Calculated properties

We ran r2SCAN on the (010) surface of Ba<sub>6</sub>Si<sub>2</sub>O (#14) (top layer Ba, then Ba and Si) and found that its surface energy σ is 0.34 J/m^2.

We ran r2SCAN on the (001) surface of Fe2AlGe (P4/mmm) (ending in half a plane of Fe over AlGe) and found that its outward displacement of the outermost Fe atoms relative to the slab centre is -0.31 Å.